Calculations on a surface Ta atom (bonded to 10 Ta, and to Cl of the adsorbate; 0.1 Å above the adsorbate-free surface's top heavy atom; one of 5 alike) beside reacted TaCl5 (split into Cl3Ta (on Ta) and 2 × Cl (on Ta)) on bare Ta(110) (coverage 0.81 per nm²) with r²SCAN+rVV10 (remark: other products may be lower) yield a min. Ta-Ta bond distance of 2.79 angstrom, a maximum Ta–Ta bond length of 3.42 angstrom and a distance from surface Ta to the bonded Cl atom of the adsorbate of 2.57 angstrom.